Computed values

r²SCAN predicts that K2PbSnO4 (space group Pmn21) has a hole eff. mass (a direction) of 0.35 mₑ, a hole mass along the b-axis of 12 mₑ and an effective hole mass along the crystallographic c axis of 33 mₑ.

r²SCAN predicts that KPdPuS3 (space group Cmcm) has a hole eff. mass (a direction) of 0.72 mₑ and an effective hole mass along the crystallographic c axis of 2.2 mₑ.

r2SCAN+rVV10 gives C11H12N2O4S (space group P-1) a hole effective mass along a direction 10° from [10−1] of 6.7 mₑ, a hole effective mass along a direction 24° from [101] of 7.2 mₑ and a hole effective mass mh* at 15° from [010] of 26 mₑ.

r2SCAN+rVV10 gives C12H14Cl2N2O8 (space group P-1) a mh* (6° from b*) of 21 mₑ.

r2SCAN+rVV10 predicts that LaCe3O4Br4 (space group Amm2) has a hole mass along the b-axis of 24 mₑ.

r2SCAN+U gives Cs2CoF4 (space group I4/mmm) a basal-plane hole effective mass of 17 mₑ.

r2SCAN+rVV10 predicts that ordered ZnI0.5Br1.5 (space group Pmm2) has a hole eff. mass (a direction) of 0.33 mₑ and a hole mass along the b-axis of 3.5 mₑ.

r²SCAN predicts that Sr2Np2O7 (space group P21/m) has a hole mass along the b-axis of 3.4 mₑ.